hybrid DFT (HSE06) predicts that orthorhombic K3NaAg2SbBi in Imm2 has a total energy minus that of the Pm configuration in which 48% of pairs are unlike of 0.179 meV/atom.
MACE-MPA-0 (machine-learned potential) predicts that tetragonal MgMnSe2 in P4/mmm (pressure: 10 GPa) (remark: not the ground state) has a cell volume per atom of 18.1 Å³ per atom.